Within HSE06, Mn2C (P63/mmc) is found to have a near-Fermi-level density of states (DOS, window half-width ≈ 0.2 eV) of 0.379 states/eV per atom, a Voigt–Reuss–Hill shear modulus of 259.1 GPa, a Hill-averaged Young's modulus of 629.7 GPa, a C11 of 674.1 GPa, a C12 of 206.7 GPa and a C13 of 175.6 GPa. Within rSCAN, MAX-phase AlTi2N (-1.6% uniaxial strain along [0001]) is found to have a near-Fermi-level density of states (DOS, window half-width ≈ 0.2 eV) of 0.442 states/eV per atom. Ga2Ni4FeMn (No. 123) (+3% uniaxial strain along [001]) was studied in HISS (remark: doubtful: it relaxed to a cell whose proportions differ from the given one's by over 8%), where its near-Fermi-level density of states (DOS, window half-width ≈ 0.2 eV) equals 0.188 states/eV per atom, its spin polarization around the Fermi energy equals 22.45 %, its maximum site-projected spin moment equals 4.199 μ_B, its strain energy equals 4.267 meV/atom and its uniaxial stress (tension positive) equals 3.879 GPa. Within HSE06, Ag4Sc5Si (No. 123) (remark: doubtful: the average over energy may be far from the value at the Fermi level itself, and can even change the other way) is found to have a near-Fermi-level density of states (DOS, window half-width ≈ 0.2 eV) of 0.589 states/eV per atom. Within HSE03, SnZr4C2Se (No. 187) is found to have a near-Fermi-level density of states (DOS, window half-width ≈ 0.2 eV) of 0.329 states/eV per atom. Within vdW-DF, PdIrBa2O6 (No. 225) (on the lattice of Ba2IrNiO6) is found to have a near-Fermi-level density of states (DOS, window half-width ≈ 0.2 eV) of 1.352 states/eV per atom. PbZr2C (No. 194) was studied in LDA, where its near-Fermi-level density of states (DOS, window half-width ≈ 0.2 eV) equals 0.434 states/eV per atom. ZrPt3 (Pm-3m) (on the lattice of LaPt3) was studied in rSCAN, where its near-Fermi-level density of states (DOS, window half-width ≈ 0.2 eV) equals 0.286 states/eV per atom and its mean Fermi speed equals 2.649 10⁵ m/s. MnCrNb2 (No. 225) was studied in SCAN, where its near-Fermi-level density of states (DOS, window half-width ≈ 0.2 eV) equals 0.821 states/eV per atom and its mean Fermi speed equals 4.142 10⁵ m/s. CoRuMo (No. 194) (+2.25% uniaxial strain along [1-100], other dimensions held) was studied in PBEsol, where its near-Fermi-level density of states (DOS, window half-width ≈ 0.2 eV) equals 0.680 states/eV per atom, its strain energy equals 9.950 meV/atom and its uniaxial stress (tension positive) equals 11.13 GPa. Within HSE06, Cd3Rh2 (No. 164) is found to have a near-Fermi-level density of states (DOS, window half-width ≈ 0.2 eV) of 0.249 states/eV per atom. Ag3RhLi4 (No. 166) was studied in HSE06, where its near-Fermi-level density of states (DOS, window half-width ≈ 0.2 eV) equals 0.230 states/eV per atom, its Voigt–Reuss–Hill shear modulus equals 18.41 GPa, its Hill-averaged Young's modulus equals 49.56 GPa, its C11 equals 98.18 GPa, its C12 equals 39.49 GPa and its C13 equals 25.24 GPa. CrTa2Te6 (No. 12) was studied in PBEsol, where its near-Fermi-level density of states (DOS, window half-width ≈ 0.2 eV) equals 0.623 states/eV per atom, its spin polarization around the Fermi energy equals 14.11 % and its maximum site-projected spin moment equals 3.325 μ_B. Within WC, IrGe2 (No. 12) is found to have a near-Fermi-level density of states (DOS, window half-width ≈ 0.2 eV) of 0.326 states/eV per atom. Within r2SCAN, ordered Mg0.8Hg0.2Te (No. 166) is found to have a near-Fermi-level density of states (DOS, window half-width ≈ 0.2 eV) of 0.169 states/eV per atom. Within PBEsol, Zr2Nb2CN3 (No. 166) is found to have a near-Fermi-level density of states (DOS, window half-width ≈ 0.2 eV) of 0.350 states/eV per atom.